{"compound": "ordered Si1.5Ge0.5C", "space_group": "P6_3mc, no. 186", "method": "MACE-MPA-0 (machine-learned potential)", "remark": "doubtful: it includes the strain energy of another functional's geometry", "formation energy from the elements [eV per atom]": 0.1}
{"compound": "AlTlSiO4", "space_group": "P6_3, no. 173", "method": "DFT (LDA)", "remark": "doubtful: it includes the strain energy of another functional's geometry", "formation energy from the elements [eV per atom]": -2.7}
{"compound": "AgSe", "space_group": "F-43m, no. 216", "method": "DFT-PBEsol", "lattice parameter along the a axis [Å]": 5.842, "D_calc [g/cm^3]": 6.226, "mean nearest-neighbour distance [Å]": 2.529}
{"compound": "TlMnVF6", "space_group": "P321", "method": "PBE+U", "lattice parameter along the a axis [Å]": 9.778, "lattice parameter c [Å]": 4.968}
{"compound": "AlMn2C2", "space_group": "Cmmm, no. 65", "system": "keeping the Mn2AlB2 lattice", "method": "DFT-r2SCAN", "electronic density of states near the Fermi level (within about 0.2 eV) [states/eV per atom]": 0.400, "spin polarization near the Fermi level [%]": -11.14, "maximum local spin moment [μB]": 1.924}
{"compound": "PtTiHfSe6", "space_group": "P3m1, no. 156", "system": "+3% (0001) biaxial strain", "method": "DFT (LDA)", "remark": "doubtful", "electronic density of states near the Fermi level (within about 0.2 eV) [states/eV per atom]": 0.286}
{"compound": "Zn2SrGe2", "space_group": "I4/mmm, no. 139", "method": "DFT-PBE", "average volume per atom [Å3/atom]": 21}
{"compound": "PtOTe", "space_group": "P3m1, no. 156", "method": "rVV10", "formation energy from the elements [eV per atom]": -0.3}